- orthorhombic ZnSb2 in Pna2_1, temperature: 600, bands: hse06, carriers: electrons, doping: 19: strained cells' levels (r2SCAN, without spin-orbit coupling) conduction-band deformation potential 1.6 eV
- rhombohedral Ge5Te4Se in R3m, temperature: 600, bands: hse06, carriers: electrons, doping: 19: strained cells' levels (r2SCAN, without spin-orbit coupling) conduction-band deformation potential 2.8 eV
- monoclinic Cd2Sn2SbP3 in C2: strained cells' levels (r2SCAN, without spin-orbit coupling) conduction-band deformation potential 5.5 eV
- rhombohedral GeTe, temperature: 900, bands: hse06, carriers: electrons, doping: 19: strained cells' levels (r2SCAN, without spin-orbit coupling) conduction-band deformation potential 2.7 eV
- tetragonal Ba4PdP2 in I-42d, temperature: 600, bands: hse06, carriers: electrons, doping: 19: strained cells' levels (r2SCAN, without spin-orbit coupling) conduction-band deformation potential 2.2 eV
- double perovskite Ba2ZnMoO6, temperature: 900, bands: hse06, carriers: electrons, doping: 19: strained cells' levels (r2SCAN, without spin-orbit coupling) conduction-band deformation potential 0.6 eV
- InAlSb2 in I-42d, temperature: 300, bands: hse06, carriers: electrons, doping: 19: strained cells' levels (r2SCAN, without spin-orbit coupling) conduction-band deformation potential 6.0 eV
- LiNbO3-type ZnSnO3, temperature: 300, bands: hse06, carriers: electrons, doping: 19: strained cells' levels (r2SCAN, without spin-orbit coupling) conduction-band deformation potential 7.9 eV
- orthorhombic CdSb2 in Pna2_1, temperature: 900, bands: hse06, carriers: electrons, doping: 19: strained cells' levels (r2SCAN, without spin-orbit coupling) conduction-band deformation potential 1.5 eV
- orthorhombic NaInBiSb3 in Pnma, temperature: 600, bands: hse06, carriers: electrons, doping: 19: strained cells' levels (r2SCAN, without spin-orbit coupling) conduction-band deformation potential 2.7 eV
- ZrI2 in R-3m, temperature: 600, bands: hse06, carriers: electrons, doping: 19: strained cells' levels (r2SCAN, without spin-orbit coupling) conduction-band deformation potential 1.9 eV
- scheelite LuVO4: strained cells' levels (r2SCAN, without spin-orbit coupling) conduction-band deformation potential 1.1 eV
- tetragonal SrCu2SiTe4 in I-42m, temperature: 600, bands: hse06, carriers: electrons, doping: 19: strained cells' levels (r2SCAN, without spin-orbit coupling) conduction-band deformation potential 0.7 eV
- TlIn3S3 in Pnnm, temperature: 300, bands: hse06, carriers: electrons, doping: 19: strained cells' levels (r2SCAN, without spin-orbit coupling) conduction-band deformation potential 2.2 eV
- monoclinic CuCdAlTe3 in Cm: strained cells' levels (r2SCAN, without spin-orbit coupling) conduction-band deformation potential 5.4 eV
- Sn2Se3 in Pnma, temperature: 600, bands: hse06, carriers: electrons, doping: 19: strained cells' levels (r2SCAN, without spin-orbit coupling) conduction-band deformation potential 1.6 eV
- MgHg2S3 in Imm2: strained cells' levels (r2SCAN, without spin-orbit coupling) conduction-band deformation potential 3.6 eV
- Cu2MoO4 in C2/c, temperature: 900, bands: hse06, carriers: electrons, doping: 19: strained cells' levels (r2SCAN, without spin-orbit coupling) conduction-band deformation potential 1.6 eV
- tetragonal Ga4SnTe9 in P4, temperature: 600, bands: hse06, carriers: electrons, doping: 19: strained cells' levels (r2SCAN, without spin-orbit coupling) conduction-band deformation potential 1.0 eV
- rhombohedral MgPo in R-3m, temperature: 900, bands: hse06, carriers: electrons, doping: 19: strained cells' levels (r2SCAN, without spin-orbit coupling) conduction-band deformation potential 3.2 eV
- tetragonal CdZnSb4 in P4_1, temperature: 600, bands: hse06, carriers: electrons, doping: 19: strained cells' levels (r2SCAN, without spin-orbit coupling) conduction-band deformation potential 1.5 eV
- trigonal Sn2GeTe3 in P3_1: strained cells' levels (r2SCAN, without spin-orbit coupling) conduction-band deformation potential 2.5 eV
- rhombohedral In6MoO12 in R-3, temperature: 900, bands: hse06, carriers: electrons, doping: 19: strained cells' levels (r2SCAN, without spin-orbit coupling) conduction-band deformation potential 1.4 eV
- monoclinic Cd2AsP in P2_1/c, temperature: 900, bands: hse06, carriers: electrons, doping: 19: strained cells' levels (r2SCAN, without spin-orbit coupling) conduction-band deformation potential 2.9 eV
- monoclinic As2Te2Se in P2_1/c, temperature: 600, bands: hse06, carriers: electrons, doping: 19: strained cells' levels (r2SCAN, without spin-orbit coupling) conduction-band deformation potential 0.8 eV
- tetragonal Cd4BeSe5 in I-4: strained cells' levels (r2SCAN, without spin-orbit coupling) conduction-band deformation potential 4.4 eV
- BaCuScS3 in Cmcm: strained cells' levels (r2SCAN, without spin-orbit coupling) conduction-band deformation potential 1.4 eV
- triclinic OsW2Te4 in P1: strained cells' levels (r2SCAN, without spin-orbit coupling) conduction-band deformation potential 0.7 eV
- monoclinic RuSbAs in P2_1/c, temperature: 600, bands: hse06, carriers: electrons, doping: 19: strained cells' levels (r2SCAN, without spin-orbit coupling) conduction-band deformation potential 1.4 eV
- orthorhombic TlCuHfS3 in Pnma: strained cells' levels (r2SCAN, without spin-orbit coupling) conduction-band deformation potential 1.6 eV
- LaP in P63/mmc, temperature: 900, bands: hse06, carriers: electrons, doping: 19: strained cells' levels (r2SCAN, without spin-orbit coupling) conduction-band deformation potential 4.8 eV
- tetragonal Ag2CuTaTe4 in P-42m, temperature: 600, bands: hse06, carriers: electrons, doping: 19: strained cells' levels (r2SCAN, without spin-orbit coupling) conduction-band deformation potential 2.0 eV